Calculations on the reaction O-H* + MoO2Br2 → O-MoOBr2(OH)* on amorphous SiO₂ with 4.1×10¹⁴ OH/cm² (supercell area 1.45 nm², p_gas = 10 Pa) with transition-state theory on HSE06-D3(BJ)//r²SCAN+rVV10 (remark: r2SCAN+rVV10 missed its lab check on sticking probabilities; one patch of a glass that a learned potential made; the slab has a lower form; with estimated vibrations) yield a log10[k(250 °C)/s⁻¹] for the adsorbed precursor state reacting of 5.2.